{"formula": "α-Al2O3", "case": "complex formed by F at the O position and the Al vacancy, charge -2, atom: Al with 5 O at 1.84 to 1.93 Å and 1 F at 2.09 Å, 2.1 Å from the defect", "xc": "r2SCAN ΔSCF", "remark": "such values missed their lab check, which had only other elements", "core-level Al 2p binding-energy shift (relative to the perfect crystal) [eV]": -0.73, "initial-state part of the Al 2p shift (relative to the perfect crystal) [eV]": -0.80, "final-state (screening) part of the Al 2p shift (relative to the perfect crystal) [eV]": 0.07}
{"formula": "wurtzite AlN", "sg": "P63mc", "case": "Ge on Al's site, charge -1, atom: Al with 5 N at 1.95 to 2.05 Å, 4.7 Å from the defect", "xc": "r2SCAN ΔSCF", "remark": "such values missed their lab check, which had only other elements", "core-level Al 2p binding-energy shift (relative to the perfect crystal) [eV]": -0.75, "initial-state part of the Al 2p shift (relative to the perfect crystal) [eV]": -0.63, "final-state (screening) part of the Al 2p shift (relative to the perfect crystal) [eV]": -0.12}